Calculated properties

| formula | symmetry | system | theory | strain energy (at 1.4% shear strain) [meV/atom] | strain energy (at 3.5% shear strain) [meV/atom] | strain energy (at 7% shear strain) [meV/atom] | strain energy (at 10.5% shear strain) [meV/atom] | strain energy (at 12.2% shear strain) [meV/atom] | strain energy (at 14% shear strain) [meV/atom] |
|---|---|---|---|---|---|---|---|---|---|
| AlN (aluminum nitride) | P6$_3$mc | ordered substitutional alloy with Y occupying 1/2 of the Al sites, wurtzite-type, uncharged AlYN$_2$ cell with P3m1 symmetry, Y ordered into full (0001) monolayers, shear plane (10$\bar{1}$0), shear direction [$\bar{1}$2$\bar{1}$0], stress-free in all other components | DFT (r2SCAN) | 0.5 | 2.9 | 11.2 | 24.0 | 31.5 | 39.6 |